formula	symmetry	case	theory	remark	surface energy γ [J/m²]
TiPd (010)	P21/m	t_film = 9.0 Å	r²SCAN	-	1.9
Ag4Sn2Se5 (10-11)	R-3m	t_film = 3.6 Å	HISS	doubtful: it includes the strain energy of another functional's geometry	0.3
ZrOsAs (10-10)	P-62m	t_film = 22.7 Å	r2SCAN+SOC	doubtful: it includes the strain energy of another functional's geometry	2.1
CoV (110)	Pm-3m	t_film = 6.1 Å	MEAM (force field)	-	2.4
Hf2Zn2Ga (100)	Cmmm	t_film = 10.5 Å	GGA-PBEsol	-	2.0
LaSc2Ni (110)	P4/mmm	t_film = 6.9 Å	r²SCAN	-	1.1
BaIrIn2 (110)	Cmcm	t_film = 4.1 Å	PET-MAD-S 1.6 (machine-learned potential)	-	0.8
MgCu2SiSe4 (100)	I-42m	t_film = 8.5 Å	GAM	doubtful: it includes the strain energy of another functional's geometry	0.7
BaAu4As2 (100)	C2/m	t_film = 4.0 Å	r²SCAN	-	0.7
BaPdGa	P213	(001) surface, 10.2 Å film	GGA-PBEsol	-	0.8
Mn2Fe5 (001)	P-1	t_film = 12.3 Å	MEAM (force field)	-	2.2
BaSr (001)	Fd-3m	t_film = 9.6 Å	HSE	doubtful: it includes the strain energy of another functional's geometry	0.3